Within DFT (PBEsol), In4N3As (Cm, monoclinic) is found to have a mean bond length at the In site for 2-fold coordination of 2.199 Å.